According to RPBE, the migration of a lattice Al atom into a neighboring V_Al site in monoclinic Al1 Cu1 [C2/m, no. 12] (2.85 Å jump with fractional vector 0.19, -0.5, 0.08, from the 4i Al site whose nearest neighbor is Cu at 2.43 Å to an equivalent one, cell with β = 125°) (remark: not checked against measurements) has a migration barrier of 0.45 eV. At the r2SCAN meta-GGA level, Bi on Si's site next to interstitial Cl in diamond cubic Si [Fd-3m] (charge 0, C1 but nearly Cs symmetry, atom: the defect's Cl, with 1 Si and 1 Bi as neighbours) (remark: may depend on the cell's size and k-points) shows an ω_E (stiffest axis, all other atoms clamped) of 385 cm-1, a middle principal Einstein frequency of the atom with the rest of the lattice held fixed of 164 cm-1 and an Einstein wavenumber along the softest principal axis (all other atoms fixed) of 69 cm-1. At the ωB97M-V/SMD//B3LYP-D4 level, the aqueous cleavage of the Si-F bond of Si(OH)3-F by NH3 (3 further explicit waters, etchant at 1 mol/L, associative path) (remark: this method missed its lab check) shows a ΔE‡_elec(gas) contribution to ΔG‡ (25 °C) of -6.0 kJ mol⁻¹, an implicit-solvent correction to the activation free energy at 25 °C of 1.1 kJ mol⁻¹, a ΔZPVE term in ΔG‡ (25 °C) of 19.1 kJ mol⁻¹, a thermal enthalpy contribution to the Gibbs free energy of activation at 25 °C of -6.8 kJ mol⁻¹ and an entropic barrier −TΔS‡ at 25 °C of 64.0 kJ mol⁻¹. At the ωB97M-V//ωB97X-D3(BJ) level, gaseous RuI (name: ruthenium monoiodide) shows an energy of the relaxed cation relative to the cation at the neutral geometry of -0.02 eV and an energy change of the anion on relaxation from the neutral geometry of -0.15 eV. According to r2SCAN meta-GGA, Mo self-diffusion along the coincidence interface of Mo(110) with Ru(0001) (matched at 15:16 surface cells, rotated by 24.7°, Ru strained by 3% and 0.9%) (remark: this method missed its lab check; an idealized interface) has a V_Mo migration barrier along [-111] of 1.34 eV and a V_Mo migration barrier along [1-12] of 1.34 eV. At the DD-PBE0 level, interstitial H in amorphous In-Ga-Zn oxide (In:Ga:Zn = 2:1:3) (162-atom sample no. 5, Fermi level at the conduction band minimum, against ½H2) (remark: a learned potential made the glass; the activation energy is too high, to judge by measurements) shows an E_f + E_m (lowest formation energy, long-range migration barrier), q = +1 of 0.48 eV. At the r²SCAN+rVV10 level, a free-standing (110) film of 8 cation layers cut from tetragonal (P42/nmc) ZrO2 (indexed on a 3.6 × 3.6 × 5.2 Å cell, with 2 × (O replaced by 2 F) on each face per 26 Å² cell) (remark: not checked against measurements; it may have no barrier to the lower form; only metastable) shows an ECN of cation layer 1 from each surface, averaged over the two sides of 6.9, an ECN of cation layer 2 from each surface, averaged over the two sides of 6.55, an ECN of cation layer 3 from each surface, averaged over the two sides of 6.5 and an ECN of cation layer 4 from each surface, averaged over the two sides of 6.7. According to LAK on r²SCAN geometries, an O atom (bonded to 2 In and 1 Ga; 2.77 Å from the defect) at an O vacancy holding one H (charge +1; as H on metal; the missing O was bonded to 1 In and 2 Ga; nearest metals Ga at 1.7 Å, In at 2.2 Å, Ga at 2.4 Å, Ga at 2.7 Å and Ga at 3.5 Å) in amorphous In-Ga-O with In:Ga = 3:1 (remark: such values missed their lab check; a learned potential made the glass) has an electric quadrupole coupling constant C_Q of the O-17 nucleus of 4.93 MHz.